Calculated properties

1. In2SbCl, ultrathin sheet: RPBE (remark: doubtful) electron affinity 3.72 eV
2. Cu2WS4 (copper tungsten sulfide), ultrathin sheet, +4% in-plane biaxial strain: rev-vdW-DF2 electron affinity 4.36 eV
3. Hf3Zr2S10, ultrathin sheet, εxx = +1.5%, other strain components zero, x ∥ shortest lattice vector: GGA-PBEsol electron affinity 5.24 eV
4. GeBrI, ultrathin sheet: HSE06@PBE (remark: doubtful) electron affinity 3.67 eV
5. MoS3 (molybdenum trisulfide), ultrathin sheet: HSE06@PBE electron affinity 5.29 eV
6. HfS2 (hafnium disulfide), ultrathin sheet: GGA-PBEsol electron affinity 5.21 eV
7. WSeTe, ultrathin sheet, +4.5% in-plane biaxial strain: HSE (remark: doubtful) electron affinity 3.85 eV
8. WTe2 (tungsten ditelluride), ultrathin sheet: LDA electron affinity 3.65 eV
9. In3GaSe3S, ultrathin sheet: r²SCAN (remark: doubtful) electron affinity 4.37 eV
10. Ga3Te2Se, ultrathin sheet, +4.5% in-plane biaxial strain: RPBE (remark: doubtful) electron affinity 4.15 eV
11. SnSe2, sheet: AM05 electron affinity 5.17 eV
12. Hg3AsSe4I, sheet: GGA-PBEsol (remark: doubtful) electron affinity 3.88 eV
13. As6SSe4Te4, ultrathin sheet: LAK (remark: doubtful) electron affinity 4.11 eV
14. TiS2, sheet, on the lattice of SnS2: PW91 electron affinity 5.82 eV
15. InS (indium monosulfide), ultrathin sheet, uniaxial strain of +1.6% in the sheet plane, transverse to the shortest primitive vector: GGA-PBE electron affinity 4.72 eV
16. Ge2Se3S, ultrathin sheet, in the Sn2Se3S lattice: GGA-PBE electron affinity 6.09 eV
17. Ge2Sc2S5, ultrathin sheet: HSE electron affinity 4.82 eV
18. Ge2SSe, sheet, +1.2% biaxial strain in its plane: HSE06@PBE electron affinity 3.19 eV
19. MoSeTe, ultrathin sheet: HSE (remark: doubtful) electron affinity 3.97 eV
20. ZrSnS2Se2, sheet: HSE (remark: doubtful) electron affinity 6.02 eV
21. Al2SeS, sheet, +3% biaxial strain in its plane: GGA-PBEsol electron affinity 4.11 eV
22. HgZnCl4, ultrathin sheet, uniaxial strain of +0.75% in the sheet plane, transverse to the shortest primitive vector: revPBE electron affinity 4.95 eV
23. SnSSe, ultrathin sheet, ΔL/L0 = +1.5% along the in-plane direction orthogonal to a shortest lattice vector, other dimensions clamped: PBEsol+D3(BJ) (remark: doubtful) electron affinity 5.58 eV
24. BiSbTe3, ultrathin sheet: LDA electron affinity 4.56 eV